With r2SCAN, we obtain for Ag3BiF7 (Cm) an elastic constant (C11) of 64.2 GPa, an elastic constant (C12) of 56.8 GPa, an elastic constant (C13) of 49.9 GPa, an elastic constant (C22) of 95.6 GPa, an elastic constant (C23) of 55.5 GPa and an elastic constant (C33) of 78.3 GPa. With r2SCAN, we obtain for Mg2Zn4Ga3 (P-1) an elastic constant (C44) of 23.6 GPa, an elastic constant (C55) of 8.9 GPa, an elastic constant (C66) of 8.3 GPa, an elastic constant (C14) of -6.0 GPa, an elastic constant (C15) of 0.6 GPa and an elastic constant (C16) of 0.5 GPa. With r2SCAN, we obtain for BiMgTi(PO4)3 (R3c) an elastic constant (C11) of 237 GPa, an elastic constant (C12) of 109 GPa, an elastic constant (C13) of 49.4 GPa, an elastic constant (C33) of 139 GPa, an elastic constant (C44) of 54.9 GPa and an elastic constant (C14) of 4.3 GPa. Calculations on InSnF7 (P21/c) with r2SCAN yield an elastic constant (C46) of -17.5 GPa. With r2SCAN, we obtain for LaMg7Zn5 (Imm2) an elastic constant (C11) of 97.7 GPa, an elastic constant (C12) of 34.2 GPa, an elastic constant (C13) of 29.8 GPa, an elastic constant (C22) of 119 GPa, an elastic constant (C23) of 14.2 GPa and an elastic constant (C33) of 124 GPa. With r2SCAN, we obtain for BaSr2LaRh (P4/mmm) an elastic constant (C11) of 35.8 GPa, an elastic constant (C12) of 8.0 GPa, an elastic constant (C13) of 17.0 GPa, an elastic constant (C33) of 59.8 GPa, an elastic constant (C44) of 14.4 GPa and an elastic constant (C66) of 6.2 GPa. Calculations on Y(IO3)3 (P21/c) with r2SCAN yield an elastic constant (C44) of 22.8 GPa, an elastic constant (C55) of 35.1 GPa, an elastic constant (C66) of 18.5 GPa, an elastic constant (C15) of 6.4 GPa, an elastic constant (C25) of 1.1 GPa and an elastic constant (C35) of 2.4 GPa. Calculations on CaNiCu (Imma) with r2SCAN yield an elastic constant (C11) of 129 GPa, an elastic constant (C12) of 55.3 GPa, an elastic constant (C13) of 74.7 GPa, an elastic constant (C22) of 148 GPa, an elastic constant (C23) of 63.3 GPa and an elastic constant (C33) of 126 GPa. Calculations on CdZnTeSe (I212121) with r2SCAN+rVV10 yield an elastic constant (C11) of 70.2 GPa, an elastic constant (C12) of 45.6 GPa, an elastic constant (C13) of 45.1 GPa, an elastic constant (C22) of 71.0 GPa, an elastic constant (C23) of 45.0 GPa and an elastic constant (C33) of 65.5 GPa. With r2SCAN, we obtain for SrFe6Ge6 (P6/mmm) an elastic constant (C11) of 206 GPa, an elastic constant (C12) of 64.6 GPa, an elastic constant (C13) of 44.8 GPa, an elastic constant (C33) of 306 GPa and an elastic constant (C44) of 62.6 GPa. Calculations on CaMgP2Se6 (R3) with r2SCAN+rVV10 yield an elastic constant (C15) of 3.7 GPa. Calculations on Y4N2Se2S (C2/m) with r2SCAN yield an elastic constant (C44) of 49.3 GPa, an elastic constant (C55) of 26.4 GPa, an elastic constant (C66) of 59.7 GPa, an elastic constant (C15) of -16.1 GPa, an elastic constant (C25) of -8.9 GPa and an elastic constant (C35) of -3.8 GPa. With r2SCAN+rVV10, we obtain for C12H10CoN8 (P-1) an elastic constant (C44) of 11.2 GPa, an elastic constant (C55) of 4.3 GPa, an elastic constant (C66) of 9.2 GPa, an elastic constant (C14) of -3.8 GPa, an elastic constant (C15) of -1.4 GPa and an elastic constant (C16) of 4.7 GPa. With r2SCAN, we obtain for ZnMnScS4 (Imma) (remark: elastically unstable) an elastic constant (C44) of 42.0 GPa, an elastic constant (C55) of 40.9 GPa and an elastic constant (C66) of -1.5 GPa. Calculations on Mg3Zr2TiN6 (C2/m) with r2SCAN yield an elastic constant (C44) of 118 GPa, an elastic constant (C55) of 169 GPa, an elastic constant (C66) of 169 GPa, an elastic constant (C15) of -8.6 GPa, an elastic constant (C25) of 19.4 GPa and an elastic constant (C35) of 39.3 GPa. Calculations on K2Cd(N3)4 (C2/m) with r2SCAN yield an elastic constant (C46) of -5.7 GPa.